{"compound": "Ni3Ag2Cu2", "space_group": "C2/m, monoclinic", "method": "MACE-MPA-0 (machine-learned potential)", "bulk modulus B0 [GPa]": 121}
{"compound": "CsPdO6I", "space_group": "P312", "method": "SevenNet-l3i5 (machine-learned potential)", "min. optical phonon freq. at Γ (imag. as negative) [cm^-1]": 43.82}
{"compound": "Nb3Ru2Mo2", "space_group": "R-3m, rhombohedral", "method": "r2SCAN+rVV10", "computed VBM–CBM gap [eV]": 0.0}
{"compound": "Pu2O3", "space_group": "P-3m1", "method": "r2SCAN+SOC", "remark": "doubtful", "near-Fermi-level density of states (DOS, window half-width ≈ 0.2 eV) [states/eV per atom]": 0.865}